hexagonal PF5 [#194] by rev-vdW-DF2 → mean electron effective mass 0.72 m_e
α-Fe2O3 [R-3c], +1.5% biaxial strain in the (0001) plane by r²SCAN (remark: doubtful: the run may have ended in a false, metastable or unconverged electronic or spin state) → mean electron effective mass 3.43 m_e
trigonal MgGeN2 [#156] by PBE+D3(BJ) (remark: doubtful: the gap is so narrow that the bands may be inverted) → mean electron effective mass 0.11 m_e
SiGe [I-4m2] by GLLB-SC → mean electron effective mass 0.27 m_e
monoclinic SnC2O6 [#5] by GGA-PBEsol → mean electron effective mass 0.66 m_e
orthorhombic Li2PbHfSe4 [#25] by WC (remark: doubtful) → mean electron effective mass 0.42 m_e
Tl2CdTiTe4 [I-42m] by WC → mean electron effective mass 0.40 m_e
monoclinic GeSi2 [#15] by GFN1-xTB (tight binding) (remark: doubtful: the gap is so narrow that the bands may be inverted) → mean electron effective mass 0.42 m_e
WSe3 [P4/ncc], -1.5% biaxial strain in the (001) plane, other dimensions held by PBE+D3(BJ) (remark: doubtful: the gap is so narrow that the bands may be inverted) → mean electron effective mass 0.29 m_e
rhombohedral LaBiIn2O6 [#155] by r²SCAN → mean electron effective mass 0.65 m_e
SnPt2S6 [P-31m], +2% biaxial strain in the (0001) plane, other dimensions held by LDA → mean electron effective mass 0.69 m_e
trigonal LuScO3 [#156] by GGA-PBEsol → mean electron effective mass 0.99 m_e